{"compound": "SiC", "space_group": "P6_3/mmc", "method": "GGA-PBEsol", "remark": "doubtful: it includes the strain energy of another functional's geometry", "energy difference ΔE with respect to the R3m phase [meV per atom]": 709.9}